Task: estimate the r2SCAN+rVV10 result for hexagonal LiC12 (P6/mmm).
Answer: layer exfoliation energy 28.9 meV/Å², exfoliation energy E_exf 35 meV per atom, single-layer electronic density of states at the Fermi energy 0.17 per eV per atom, monolayer work function 3.29 eV and layer thickness between outermost atomic planes 3.69 Å

Q: What does r2SCAN+rVV10 give for monoclinic TiSbTe4 (C2/m)?
A: The layer exfoliation energy is 20.1 meV/Å², the exfoliation energy E_exf is 96 meV per atom, the single-layer electronic density of states at the Fermi energy is 0.31 per eV per atom, the monolayer work function is 5.26 eV and the layer thickness between outermost atomic planes is 3.47 Å.

Q: What does r2SCAN+U+rVV10 give for MnBr2 (R-3m)?
A: The layer exfoliation energy is 12.6 meV/Å², the exfoliation energy E_exf is 54 meV per atom, the single-layer ionisation potential is 6.85 eV and the χ (monolayer) is 3.33 eV.

Q: What does r2SCAN+rVV10 give for monoclinic TiSnS4 (C2/m)?
A: The layer exfoliation energy is 17.5 meV/Å², the exfoliation energy E_exf is 64 meV per atom and the exfoliation energy from a more stable stacking is 17.8 meV/Å².

Task: estimate the r2SCAN+rVV10 result for hexagonal vanadium(IV) sulfide (P-6m2).
Answer: layer exfoliation energy 14.3 meV/Å², exfoliation energy E_exf 41 meV per atom, exfoliation energy from a more stable stacking 21.7 meV/Å² and single-layer ionisation potential 6.30 eV

Q: What does r2SCAN+rVV10 give for Ra2SrN2 (P-3m1)?
A: The layer exfoliation energy is 23.7 meV/Å², the exfoliation energy E_exf is 63 meV per atom and the exfoliation energy from a more stable stacking is 23.9 meV/Å².

Q: What does r2SCAN+rVV10 give for monoclinic Pb3(BO3)2 (C2/m)?
A: The layer exfoliation energy is 28.9 meV/Å², the exfoliation energy E_exf is 45 meV per atom and the single-layer ionisation potential is 5.40 eV.

Task: estimate the r2SCAN+rVV10 result for monoclinic GdAtBr2 (C2/m).
Answer: layer exfoliation energy 10.7 meV/Å², exfoliation energy E_exf 63 meV per atom, single-layer ionisation potential 6.93 eV and χ (monolayer) 4.10 eV

Q: What does r2SCAN+rVV10 give for monoclinic lithium fluorosulfate (C2/m)?
A: The layer exfoliation energy is 15.0 meV/Å², the exfoliation energy E_exf is 39 meV per atom, the single-layer ionisation potential is 8.44 eV, the χ (monolayer) is 1.37 eV and the layer thickness between outermost atomic planes is 5.88 Å.

Task: estimate the r2SCAN+rVV10 result for trigonal TiP2O6F2 (P-3m1).
Answer: layer exfoliation energy 17.8 meV/Å², exfoliation energy E_exf 38 meV per atom, single-layer ionisation potential 8.15 eV, χ (monolayer) 5.32 eV and layer thickness between outermost atomic planes 6.13 Å

Q: What does r2SCAN+rVV10 give for orthorhombic InGaSeS2 (Cmc21)?
A: The layer exfoliation energy is 17.1 meV/Å², the exfoliation energy E_exf is 41 meV per atom, the single-layer ionisation potential is 6.90 eV and the χ (monolayer) is 4.41 eV.

Q: What does r2SCAN+rVV10 give for monoclinic InTeF (P21/m)?
A: The layer exfoliation energy is 16.8 meV/Å², the exfoliation energy E_exf is 68 meV per atom, the single-layer ionisation potential is 5.52 eV and the χ (monolayer) is 3.66 eV.

Q: What does r2SCAN+rVV10 give for LiRhCl4 (P2/m)?
A: The layer exfoliation energy is 15.6 meV/Å², the exfoliation energy E_exf is 56 meV per atom, the single-layer ionisation potential is 6.97 eV and the χ (monolayer) is 5.56 eV.

Task: estimate the r2SCAN+rVV10 result for YOAt (P4/nmm).
Answer: layer exfoliation energy 17.0 meV/Å², exfoliation energy E_exf 45 meV per atom and single-layer ionisation potential 5.81 eV

Task: estimate the r2SCAN+rVV10 result for monoclinic C2H3CuN4S (P21/c).
Answer: layer exfoliation energy 18.6 meV/Å², exfoliation energy E_exf 29 meV per atom, single-layer ionisation potential 4.14 eV and χ (monolayer) 1.50 eV

Task: estimate the r2SCAN+U+rVV10 result for triclinic vanadium trichloride (P-1).
Answer: layer exfoliation energy 12.4 meV/Å², exfoliation energy E_exf 50 meV per atom, single-layer ionisation potential 7.26 eV and χ (monolayer) 5.72 eV

Task: estimate the r2SCAN+rVV10 result for ZrSe2 (R-3m).
Answer: layer exfoliation energy 16.6 meV/Å², exfoliation energy E_exf 69 meV per atom, exfoliation energy from a more stable stacking 19.0 meV/Å² and single-layer ionisation potential 5.98 eV

Q: What does r2SCAN+rVV10 give for monoclinic AgIrBr4 (C2/m)?
A: The layer exfoliation energy is 18.0 meV/Å², the exfoliation energy E_exf is 80 meV per atom and the single-layer ionisation potential is 5.42 eV.

Task: estimate the r2SCAN+rVV10 result for rhombohedral indium(II) sulfide (R3m).
Answer: layer exfoliation energy 15.5 meV/Å², exfoliation energy E_exf 50 meV per atom, single-layer ionisation potential 6.67 eV and χ (monolayer) 4.36 eV

Q: What does r2SCAN+U+rVV10 give for monoclinic CoAu2F8 (C2/m)?
A: The layer exfoliation energy is 37.8 meV/Å², the exfoliation energy E_exf is 98 meV per atom, the single-layer electronic density of states at the Fermi energy is 0.14 per eV per atom, the monolayer work function is 7.51 eV and the single-layer total magnetization is 3.77 μB per formula unit.

Q: What does r2SCAN+rVV10 give for LiTlO (Pmmn)?
A: The layer exfoliation energy is 24.6 meV/Å², the exfoliation energy E_exf is 48 meV per atom and the single-layer ionisation potential is 4.99 eV.

Task: estimate the r2SCAN+rVV10 result for monoclinic PdTeO3 (P21/m).
Answer: layer exfoliation energy 47.5 meV/Å², exfoliation energy E_exf 115 meV per atom and single-layer ionisation potential 4.78 eV

Task: estimate the r2SCAN+rVV10 result for SrAl2Cl8 (P2/c).
Answer: layer exfoliation energy 8.5 meV/Å², exfoliation energy E_exf 35 meV per atom, single-layer ionisation potential 8.36 eV, χ (monolayer) 1.98 eV and layer thickness between outermost atomic planes 4.97 Å

Q: What does r2SCAN+rVV10 give for Fe2TaS3 (P21/m)?
A: The layer exfoliation energy is 20.9 meV/Å², the exfoliation energy E_exf is 63 meV per atom, the exfoliation energy from a more stable stacking is 21.3 meV/Å², the single-layer electronic density of states at the Fermi energy is 0.21 per eV per atom and the energy overlap between the valence and conduction bands of a single layer is 0.31 eV.

Q: What does r2SCAN+rVV10 give for triclinic Y2Te5O13 (P-1)?
A: The layer exfoliation energy is 46.8 meV/Å², the exfoliation energy E_exf is 67 meV per atom and the single-layer ionisation potential is 5.85 eV.

Task: estimate the r2SCAN+rVV10 result for monoclinic UHfSe4 (C2/m).
Answer: layer exfoliation energy 17.2 meV/Å², exfoliation energy E_exf 77 meV per atom, single-layer electronic density of states at the Fermi energy 0.39 per eV per atom and monolayer work function 5.22 eV

Task: estimate the r2SCAN+rVV10 result for RhVTe4 (Cm).
Answer: layer exfoliation energy 25.4 meV/Å², exfoliation energy E_exf 102 meV per atom, exfoliation energy of the unrelaxed monolayer 30.8 meV/Å², single-layer electronic density of states at the Fermi energy 0.48 per eV per atom and vacuum potential jump across the isolated layer 0.02 eV

Q: What does r2SCAN+rVV10 give for monoclinic BiSb3Te3S3 (Cm)?
A: The layer exfoliation energy is 16.9 meV/Å², the exfoliation energy E_exf is 50 meV per atom and the exfoliation energy from a more stable stacking is 18.4 meV/Å².

Task: estimate the r2SCAN+rVV10 result for CrGeTe3 (R-3).
Answer: layer exfoliation energy 18.0 meV/Å², exfoliation energy E_exf 74 meV per atom and single-layer ionisation potential 5.18 eV

Q: What does r2SCAN+rVV10 give for monoclinic Pd3IrTe8 (C2/m)?
A: The layer exfoliation energy is 40.2 meV/Å², the exfoliation energy E_exf is 189 meV per atom, the single-layer electronic density of states at the Fermi energy is 0.26 per eV per atom, the monolayer work function is 4.98 eV and the layer thickness between outermost atomic planes is 2.89 Å.

Task: estimate the r2SCAN+rVV10 result for TiVS4 (C2/m).
Answer: layer exfoliation energy 22.7 meV/Å², exfoliation energy E_exf 73 meV per atom, exfoliation energy from a more stable stacking 22.9 meV/Å², single-layer electronic density of states at the Fermi energy 0.28 per eV per atom and energy overlap between the valence and conduction bands of a single layer 0.63 eV

Task: estimate the r2SCAN+rVV10 result for orthorhombic PaO2Br (Cmcm).
Answer: layer exfoliation energy 13.8 meV/Å², exfoliation energy E_exf 29 meV per atom and single-layer ionisation potential 7.90 eV